Computed values

Compound & Symmetry & Case & Functional & Remark & Result \\
\hline
a free-standing (0001) film of 7 cation layers cut from wurtzite (P63mc) ZnO & - & 2×2 cell, with 2 × (OH⁻ added on the positive face and H⁺ added on the negative face) per 36 Å² cell & r²SCAN+rVV10 & not checked against measurements; sensitive to the arrangement of H; the k-mesh can miss a band edge & electron affinity χ of the positively poled surface, referenced to the bulk conduction band minimum 3.19 eV; electron affinity of the P− face measured from the bulk E$_C$ 3.60 eV \\
a-LaAlO$_3$ & - & reaction Al-O + NH3 → Al-NH2 + H-O of one molecule with one Al-O bond, at one 1.78 Å bond of the attacked AlO4 unit, selected for low transition-state energy, the leaving O bound to 2 Al and 2 La at 99°, 109° and 136° from the bond & rev-vdW-DF2 on r²SCAN+rVV10 geometries & barely checked against measurements; a learned potential made the glass; other bonds change too; probably about 0.2 eV too low, to judge by coupled cluster on molecules; the search is unsure in glasses with a metal & reaction barrier measured from the molecule's most stable state beside the bond 0.31 eV \\
Si vacancy with added H near the interface of pseudomorphic Si0.75Ge0.25 on Si(001) & - & 3.4 angstroms inside the Si$_{0.75}$Ge$_{0.25}$ from interface 1 & DFT-HSE06 & one site in one model; one charge is only metastable; this method missed its lab check & Fermi level position above the Si$_{0.75}$Ge$_{0.25}$ VBM where the stable charge state changes between +1 and 0 -0.05 eV; Fermi level position above the Si$_{0.75}$Ge$_{0.25}$ VBM where the stable charge state changes between -1 and -2 1.23 eV \\
O monovacancy near the interface of Al$_2$O$_3$-capped, In-terminated InAs(001) & - & 0.2 Å deep in InAs from its bottom cation-terminated (001) interface with Al$_2$O$_3$ (interface 2), site with 1 Al and 2 In nearest neighbors & DFT-HSE06 & one site in one model & integrated spin density in charge state +2 0.00 Bohr magnetons; shortest interatomic distance across the vacant site, Al-In, for charge state q = +2 4.69 angstrom \\
tetragonal copper dialuminide & #140 & Cd dopant on an Al site ($\mathrm{Cd_{Al}}$) & RPBE on r²SCAN geometries & not checked against measurements & solution energy of Cd relative to bulk Cd and bulk Al 0.74 eV \\
Nb(110) (clean surface) & - & ordered monolayer of the thiol C6H6S (R-SH → RS* + ½ H2, R = phenyl), Γ = 3.72 molecules nm⁻², 2/cell & rev-vdW-DF2 & not checked against measurements; a ring has leant over, and binds through its carbons & energy of reaction per attached molecule starting from the unfunctionalised substrate and the gas (negative if downhill) -3.36 eV; grafting energy per unit area from the vapour onto the ungrafted surface (negative = favourable) -12.5 eV/nm² \\
hydroxylated rutile SnO2(110), with 4.7 terminal OH and 4.7 bridging OH per nm² & - & surface O atom (bonded to H and Sn, and to In of the adsorbate; donating an H bond to O; 0.1 Å above the adsorbate-free surface's top heavy atom) beside the adsorbed product of the step O-H* + InMe3 → O-InMe2* + CH4, coverage 0.78 per nm² & HSE06 ΔSCF on r²SCAN+rVV10 geometries & its lab check passed, but had no case like this; the product may have lower forms & binding energy E$_b$ of the oxygen 1s level with respect to the vacuum level of the surface without adsorbates (calibrated to one measured line) 537.12 eV; ΔBE(O 1s) vs. the substrate peak 1.09 eV \\
bare a-Al$_2$O$_3$ surface & - & one impact of a neutral 35 eV Ar atom, at normal incidence, aiming point 0.1 Å from the highest-lying atom (O), impact line 0.10 Å from top O and 1.49 Å from Al 0.5 Å deeper than the top, slab temperature 0 K & r²SCAN molecular dynamics & not checked against measurements; the total energy wasn't well conserved; one trajectory, not a mean; a learned potential made the glass & reflected Ar kinetic energy 0.74 eV; fraction of incident energy retained by the reflected Ar 2.1 % \\
CdTe (F-43m) with Sb replacing 1.56% of the Te atoms (2.3×10²⁰ cm⁻³) & - & periodically arranged neutral impurities, cell dimensions from r2SCAN+rVV10 for the undoped crystal, no spin-orbit interaction & TASK on r²SCAN geometries & not checked against measurements; its carriers are neither clearly free nor bound; the valence band edge is ill-defined & Sb p level center in the VB relative to the VBM -0.13 eV; bottom of the Sb p level in the valence band (above the valence band edge) -0.20 eV; highest energy of the Sb p-derived level in the valence band, above the VBM -0.06 eV; occupancy of the Sb-derived p level in the VB 100 %; share on Sb of the Sb p level in the valence band 29 % \\
a-In–Ga–Zn–O with cation ratio In:Ga:Zn = 2:1:2 & - & In atom (bonded to 5 O and 1 H; to 6 O without the defect; 1.96 Å from the defect) at an O vacancy holding two H (charge 0; as two H on metals; the missing O was bonded to 3 In and 1 Zn; nearest metals In at 2.0 Å, Zn at 2.1 Å, In at 2.2 Å, In at 2.3 Å and Zn at 3.6 Å) & DFT-r2SCAN & not checked against measurements; a learned potential made the glass; with the core hole its sign may differ & In 1s binding energy shift without final-state effects, relative to the In average in the defect-free film 0.38 eV; initial-state contribution to the In 1s binding energy shift, referenced to the same atom with no defect present 0.10 eV \\
gas-phase dissociative electron attachment e⁻ + GeMe3(dmp) → GeMe3⁻ + dmp & - & dmp: 3-dimethylaminopropyl & r²SCAN-D4//ωB97X-D3(BJ) & not checked against measurements & thermochemical threshold at 0 K 1.90 eV \\
a-In–Ga–Zn–O with cation ratio In:Ga:Zn = 1:2:1 & - & O atom (neighbours In at 2.07 Å (which has 5 O), In at 2.09 Å (6 O), In at 2.12 Å (6 O)), quenched structure 6, no defects, broadening of 1 eV, energy axis shifted so the ZnO peak matches experiment & r²SCAN with a full core hole & such values missed their lab check; a learned potential made the glass & X-ray absorption onset E$_{onset}$ at the O K edge (0.25 Mb criterion) 531.41 eV; center of gravity of the O K-edge absorption from 528 to 548 eV 538.32 eV; X-ray absorption peak energy E$_p$ (O K edge, 1st of 2 peaks) 533.1 eV; energy of the 2nd of 2 peaks in the O K-edge XANES 538.9 eV \\
TiN(001)/a-ZrO$_2$/TiN(001) stack with 5.2 extra O atoms per nm² & - & Ti atom (bonded to 5 N at 2.03 to 2.16 Å and 1 O at 2.19 Å; bonded to the added O; 2.1 Å into the electrode from the electrode's outer plane) at O on N's site (4.3 Å into the electrode from the electrode's outer plane) in a stack & r²SCAN ΔSCF & atoms' shifts narrowly missed their lab check; one small model of the interface & Ti 2p chemical shift relative to the same atom in the absence of the defect 0.12 eV \\
W/Cu(111) (single adatom, B step, triangular microfacet) & - & - & transition-state theory on r²SCAN+rVV10 & this method missed its lab check on barriers; the adatom is metastable, as it's lower once it enters or rearranges the surface; functionals disagree on its spin & rate constant k(25 °C) per path for descent of the step by hopping 0.90 s⁻¹; rate constant k(100 °C) per path for descent of the step by hopping 260 s⁻¹; rate constant k(250 °C) per path for descent of the step by hopping 160000 s⁻¹; rate constant k(400 °C) per path for descent of the step by hopping 5.8e+06 s⁻¹ \\
amorphous In-Zn-O with In:Zn = 1:5 & - & O atom (bonded to 1 In and 3 Zn; 3.67 Å from the defect) at an O vacancy (charge +2; the missing O was bonded to 4 Zn; nearest metals Zn at 1.9 Å, Zn at 1.9 Å, Zn at 2.1 Å, Zn at 2.3 Å and Zn at 3.4 Å) & DFT-r2SCAN & such values missed their lab check; a learned potential made the glass; includes a lasting rearrangement of the glass & ¹⁷O quadrupole coupling constant (C_Q) -2.46 MHz; quadrupolar asymmetry parameter η$_Q$ 0.85 \\
a single Co adatom on Al(111) under 3% of biaxial compression & - & - & transition-state theory on RPBE with r²SCAN+rVV10's prefactor & not checked against measurements; the adatom is metastable, as it's lower once it enters or rearranges the surface; functionals disagree on its spin & k$_{hop}$ per path along the easiest direction (T = 25 °C) 7.7e+09 s⁻¹; k$_{hop}$ per path along the easiest direction (T = 100 °C) 2.7e+10 s⁻¹; k$_{hop}$ per path along the easiest direction (T = 250 °C) 1.1e+11 s⁻¹ \\
tetragonal niobium trialuminide & #139 & interstitial S ($\mathrm{S_{i}}$), p(H$_2$S) = p(H$_2$) = 1 bar, assuming no compound formation & r²SCAN+rVV10 on rescaled r²SCAN geometries & not checked against measurements & log10 of the equilibrium concentration of dissolved S in atoms per host atom at 100 °C -55.7; log10 of the equilibrium concentration of dissolved S in atoms per host atom at 400 °C -32.2; log10 of the equilibrium concentration of dissolved S in atoms per host atom at 800 °C -21.1 \\
amorphous Ga$_2$O$_3$ & - & O atom (bonded to 3 Ga; 3.88 Å from the defect) at an O vacancy (charge +2; the missing O was bonded to 3 Ga; nearest metals Ga at 2.4 Å, Ga at 2.7 Å, Ga at 2.8 Å, Ga at 3.0 Å and Ga at 3.0 Å) & HSE06 on r²SCAN geometries & such values missed their lab check; a learned potential made the glass & ¹⁷O quadrupole coupling constant (C_Q) 4.68 MHz \\
amorphous Al$_2$O$_3$ on an amorphous InGaZnO$_4$ substrate & - & O atom (bonded to 1 Ga at 1.97 Å, 1 Zn at 2.09 Å and 2 In at 2.11 to 2.45 Å; 1.2 Å from the defect's centre; 6.8 Å into the amorphous InGaZnO4 from the other interface) at an O vacancy (charge +2; 6.4 Å into the amorphous InGaZnO4 from the interface) in a stack & r²SCAN ΔSCF on HSE06 geometries & atoms' shifts narrowly missed their lab check; one small model of the interface; includes a wider rearrangement of the stack; atoms move off their sites; the defect has rebonded away from its first site & oxygen 1s binding energy minus its average over the interior of the amorphous InGaZnO$_4$ lacking the defect 0.97 eV \\
4H-SiC & P63mc & S on C's site next to interstitial C, 4H polytype, charge +1, spin 1/2, on the hexagonal site of C, about C1 symmetry, nucleus: Si with 3 C at 1.80 to 1.85 Å and 1 S at 2.19 Å, 2.31 Å from the atom with the most spin & PBEsol on HSE06 geometries & - & net unpaired spin inside the atomic Voronoi polyhedron 0.045 electrons \\
In at the Σ5 (210)[001] symmetric tilt grain boundary in fcc Rh & - & substituting for Rh 1.1 Å from the boundary plane, one solute atom per 0.81 nm² & DFT-r2SCAN & this method missed its lab check & segregation energy relative to a substitutional site in bulk Rh (negative = favorable segregation) -0.25 eV \\
initially bare rutile TiO2(110), after replacing 0.9 O per nm² by S & - & reaction O(surface) + H2S(g) → S(surface) + H2O(g), A = 1.15 nm² per surface cell & RPBE//r²SCAN+rVV10 & not checked against measurements; sensitive to the slab's thickness & mean ΔE$_{rxn}$ from zero up to this coverage 0.79 eV \\
the aqueous conversion of [NiCl4(H2O)2]⁻ (octahedral, doublet) to [NiCl4]⁻ (tetrahedral, quartet) & - & balanced by liquid water & ωB97M-V/SMD//B3LYP-D4 with 12 explicit outer waters and a learned potential's vibrations & not checked against measurements; unsure by about 10 kJ/mol & ΔG⦵ at 25 °C 41.0 kJ/mol \\
reaction Ti(CH3CH(CH3)O)4* + H* → Ti(CH3CH(CH3)O)3* + CH3CH(CH3)OH* on Si-terminated C54-TiSi2(111) precovered with 13.2 H per nm² & - & lateral cell area: 1.82 nm² & harmonic transition-state theory on optB88-vdW//rev-vdW-DF2 & the same calculation in rev-vdW-DF2 missed its lab check on clean surfaces' barriers; the surface itself rearranges; the layer rearranges into a lower form than its reference; the layer has a lower arrangement that the search missed; the layer rearranges into a higher form than its reference, and a lower one may exist; the search may have missed a lower arrangement of the layer; may include a further rebuilding of the surface; the barrier may be too low, as DFT didn't follow the whole path; may be too fast, as any rise to the separated fragments isn't counted & log10 k$_{fwd}$ (s⁻¹ per site, unit coverages) at 200 °C -4.9; log10 k$_{fwd}$ (s⁻¹ per site, unit coverages) at 300 °C -1.7; log10 k$_{fwd}$ (s⁻¹ per site, unit coverages) at 400 °C 0.6 \\
gas-phase protolysis MoCp2Cl2 + CH3OH → Mo(CH3O)Cp2Cl + HCl & - & - & transition-state theory with Eckart tunneling on PBE0-D3(BJ)//ωB97X-D3(BJ) & the same calculation in ωB97M-V missed its lab check on rates & common logarithm of the high-pressure limiting rate coefficient in cm³ molecule⁻¹ s⁻¹ at 100 °C -28.7; common logarithm of the high-pressure limiting rate coefficient in cm³ molecule⁻¹ s⁻¹ at 200 °C -25.8; common logarithm of the high-pressure limiting rate coefficient in cm³ molecule⁻¹ s⁻¹ at 300 °C -23.9; common logarithm of the high-pressure limiting rate coefficient in cm³ molecule⁻¹ s⁻¹ at 400 °C -22.5 \\
H-terminated Si(100)-(2×1) (one H per dimer atom) & - & band of the skeletal bend at CH bonded to two C (mixed with the C-C stretch of CH bonded to two C; 2 modes per cell) at the reacting site after the step Si-H* + SiPh(OMe)3 → Si-SiPh(OMe)2* + MeOH, A$_{cell}$ = 1.2 nm² & r²SCAN+rVV10 & the product may have lower forms & harmonic vibrational frequency (intensity-weighted average) 1040 cm^-1; ω$_{harm}$ (D in place of H) 905 cm^-1 \\
SiH$_2$I$_2$* → SiH$_2$I* + I* on Si-terminated CoSi$_2$(111) with 4.0 Cp nm⁻² preadsorbed & - & lateral cell area: 1.49 nm² & rev-vdW-DF2 & this method missed its lab check on clean surfaces' barriers; the layer rearranges into a higher form than its reference, and a lower one may exist; the layer has a lower arrangement that the search missed; a lower path may have been missed; no saddle, and the path may rise further & maximum energy along the proposed path relative to the separately adsorbed products 1.39 eV \\
a-In–Ga–Zn–O with cation ratio In:Ga:Zn = 1:4:1 & - & In atom (bonded to 6 O; 3.66 Å from the defect) at an O vacancy holding one H (charge -1; as H on metal; the missing O was bonded to 2 Ga and 1 Zn; nearest metals Ga at 1.5 Å, Ga at 1.5 Å, Zn at 2.1 Å, Zn at 3.5 Å and Zn at 3.6 Å) & DFT-r2SCAN & such values missed their lab check, which had only other elements; a learned potential made the glass; metals trap two of the electrons, and in HSE06 such forms are almost never as stable as charge +1 & C_Q (e²qQ/h) of ¹¹⁵In 92 MHz; quadrupolar asymmetry parameter η$_Q$ 0.38 \\
aqueous cleavage of the Si-H bond of Si-H on the dimer of a nine-atom cage cut from Si(100) and capped with H (a cluster model of silicon) by NH2O⁻ & - & microsolvated by 3 additional waters, etchant at 1 mol L⁻¹, second alternative to the lowest-energy path found, associative mechanism & r²SCAN-D4/SMD//B3LYP-D4 & this method missed its lab check; rough, as a constrained structure stands in for a saddle & activation free energy at 25 °C (largest rise from the reactants or any earlier minimum) 77.0 kJ/mol \\
hydroxylated α-cristobalite SiO$_2$(101) (single silanols, 4.9 OH/nm²) & - & band of the symmetric Si-C stretch of CH3 bonded to Si (one mode per cell) at the reacting site after the step O-H* + SiMe3(NEt2) → O-SiMe2(NEt2)* + CH4, A$_{cell}$ = 1.6 nm² & r²SCAN+rVV10 & not checked against measurements; the product may have lower forms; less sure, as it couples to atoms that were held & absolute IR intensity A per cell (E-field perpendicular to the surface) 1.3 km/mol \\
gaseous AlFCl & - & name: chlorofluoroaluminium & binary-encounter-Bethe (BEB) theory on G0W0 levels//ωB97X-D3(BJ) & not checked against measurements & k$_{iz}$ (Maxwellian, T$_e$ = 2 eV) 1.8e-16 m³/s; k$_{iz}$ (Maxwellian, T$_e$ = 3 eV) 1.5e-15 m³/s; k$_{iz}$ (Maxwellian, T$_e$ = 5 eV) 9.8e-15 m³/s; k$_{iz}$ (Maxwellian, T$_e$ = 10 eV) 5.1e-14 m³/s \\
reaction Ni(EtCp)2* → Ni(cyclo[C(CHCH3)CHCHCHCH])(EtCp)* + H* on Ni/Si-terminated NiSi(111) precovered with 3.9 I per nm² & - & lateral cell area: 1.54 nm² & RPBE//rev-vdW-DF2 & the layer rearranges into a higher form than its reference, and a lower one may exist; any barrier to entering the layer is left out & TS energy vs. gas-phase reactant 1.25 eV \\